Simulation summary

Within r2SCAN, monoclinic Rb$_4$RhO$_4$ (rubidium rhodium oxide) (C2/m, #12) is found to have a net moment of 0.33 μB per atom.
Pt4AgZn5 (P4/mmm) was studied in PBEsol (remark: without LO-TO splitting), where its top optical phonon equals 221 cm⁻¹.
The (010) surface of Sc2NiAs (Amm2) (9.1 Å film) was studied in HSE06, where its calculated band gap equals 0.00 eV.
Within r2SCAN, the V$_{\mathrm{Ba}}$[0] defect in rhombohedral ordered BaMg$_{1.5}$Zn$_{0.5}$ (R$\bar{3}$m, #166) (supercell of 24 atoms) is found to have a density of states within about 0.4 eV of the Fermi level of 0.797 states/eV per atom.
monoclinic ordered SrAs$_{1.5}$P$_{1.5}$ (Cm, #8) was studied in LDA, where its energy of formation equals -0.64 eV per atom.
Within PBEsol, the Cl$_{\mathrm{Te}}$ defect (site 2 of 2) in orthorhombic ordered CdS$_{0.25}$Te$_{0.75}$ (Pmm2, #25) (1 out of 12) is found to have a substitution energy of 0.10 eV.
The V$_{\mathrm{Te}}$[0] defect (3-fold site) in tetragonal Ti$_4$SnTe$_8$ (titanium tin telluride) (I$\bar{4}$m2, #119) (26 atoms per supercell, pure elements as reference) was studied in r2SCAN, where its defect formation energy equals 2.99 eV.
Within OFR2, the Sb$_{\mathrm{Te}}$ defect (site 2 of 2) in monoclinic Ga$_2$Ag$_2$SeTe$_3$ (C2, #5) (1 out of 12) (remark: doubtful: it includes the strain energy of another functional's geometry) is found to have a substitution energy of 1.10 eV.
Within r2SCAN, the (11$\bar{2}$0) surface of trigonal BaSrPd$_2$P$_2$ (barium strontium palladium phosphide) (P$\bar{3}$m1, #164) (4.1 Å slab) is found to have a mean distance to the nearest neighbour of 2.504 Å, a distance between the film's outermost nuclei of 3.361 Å and a shortest distance between two atoms of 2.252 Å.
Within r2SCAN-L, orthorhombic Al$_5$AsTeSe$_3$ (Imm2, #44) is found to have a density of states within about 0.4 eV of the Fermi level of 0.342 states/eV per atom.
Within PBEsol, a neutral Zr vacancy in YZr2Ga9 (P4/mmm) (24-atom cell, from the pure elements) (remark: doubtful) is found to have a defect formation energy of 2.21 eV.
Within r2SCAN, the (11-20) surface of NaLiCuF6 (P312) (10.1 Å film) is found to have a density of states within about 0.2 eV of the Fermi level of 0.302 states/eV per atom, a spin polarisation near the Fermi level of -2.37 % and a largest spin moment on one atom of 1.012 μB.
Within PBEsol+SOC, the B$_{\mathrm{Si}}$ defect in cubic silicon dioxide (Im$\bar{3}$m, #229) (1 out of 8) is found to have a net spin moment of the cell of 1 μB, a largest spin moment on one atom of 0.191 μB and a largest orbital moment on one atom, in size of 0.002 μB.
The Zr$_{\mathrm{Ti}}$ defect in tetragonal Ti-Co-Al compound TiCoAl (I4mm, #107) (1 out of 9) was studied in r2SCAN+SOC, where its substitution energy equals 0.36 eV.
Within HSE06, H substituting for O (site 3 of 4) in Ag2CuAsO4 (P1) (1 in 16) is found to have a calculated gap between filled and empty levels of 1.548 eV, a net spin moment of the cell of 1 μB and a largest spin moment on one atom of 0.748 μB.
Within PBEsol, tetragonal Y$_2$SiS (I4$_1$/amd, #141) is found to have a density of states within about 0.2 eV of the Fermi level of 0.247 states/eV per atom.